At the r2SCAN+rVV10 level, the band of the Si-O stretch of O bonded to Mo and Si (mixed with the Si-O stretch of OH bonded to Si; Mo-O stretch of O bonded to Mo and Si; one mode per cell) at the reacting site after the step O-MoCl4* + N2H4 → O-MoCl3(NHNH2)* + HCl (earlier: MoCl5 binds at O-H and loses Cl as HCl) on SiO2(101) (α-cristobalite, 4.9 single silanols/nm²) (in-plane cell area of 1.6 nm²) (remark: such values missed their lab check in r2SCAN+rVV10; the product may have lower forms) shows a harm. freq. of 989 1/cm and an ω_harm (D in place of H) of 987 1/cm.